orthorhombic N1 Ta1 Ti1 (Cmmm), (100) facet, 14.0 Å film by DFT (PBEsol) => density of states within about 0.2 eV of the Fermi level 0.683 states/eV per atom
trigonal Al2 Mg1 (P-3m1) by DFT-LDA => density of states within about 0.2 eV of the Fermi level 0.357 states/eV per atom, mean Fermi velocity 11.68 10⁵ m/s